Computed values

PET-OMAD-S (machine-learned potential) predicts that Ag₂CdSiS₂Se₂ in Fmm2, orthorhombic has a K_0 of 61 GPa.
PET-OMat-S (machine-learned potential) gives c-Zr3N4 in I-43d (+1% biaxial strain in the (110) plane) a lowest ω_opt(Γ) (< 0 if imaginary) of 113.9 cm-1.
DFT-LDA gives AgHg₂BSe₄ in I4̄, tetragonal a K_0 of 70 GPa.
DFT (PBEsol) predicts that NbRh₂Hg in I4/mmm, tetragonal (+1% biaxial strain in the (001) plane) has a lowest ω_opt(Γ) (< 0 if imaginary) of 99.54 cm-1.
DFT (PBEsol) predicts that AlB₂N₃ in Imm2, orthorhombic (at 6 GPa) has a volume of 7.1 Å^3/atom.
r2SCAN meta-GGA predicts that PdNi₂In in P4/mmm, tetragonal has a volume of 13.8 Å^3/atom.
GFN1-xTB (tight binding) predicts that Ga₃BP₄ in R3m, rhombohedral (-1% uniaxial strain along [0001]) has a volume of 19.9 Å^3/atom.
r2SCAN meta-GGA gives Cd5SeTe4 in R3m (remark: without LO-TO splitting) a highest Γ-point phonon frequency of 183 cm-1.
HSE06 hybrid DFT predicts that MgCu₂Ga₂S₅ in Cm, monoclinic has a highest Γ-point phonon frequency of the simulation cell of 406.3 cm-1.
MN15-L predicts that BaAgZn₂ in Fm3̄m, cubic has an electronic DOS in a window of about ±0.2 eV centered on the Fermi energy of 0.869 states/eV per atom and an average Fermi velocity of 4.192 10⁵ m/s.
r2SCAN+rVV10 gives NiO₂F₂ in P1̄, triclinic (+1.2% uniaxial strain along [010]) a cell length a of 4.707 Å, a b-axis length of 4.942 Å, a cell parameter along the c axis of 5.281 Å, a density ρ of 3.950 g cm⁻³, a mean distance to the closest neighbouring atom of 1.604 Å and a shortest center-to-vertex distance in the F coordination polyhedron of 1.821 Å.
DFT (PBEsol) gives KIrS₂ in R3m, rhombohedral (+3% uniaxial strain along [0001], other dimensions held) (remark: without LO-TO splitting) a highest Γ-point phonon frequency of 339 cm-1.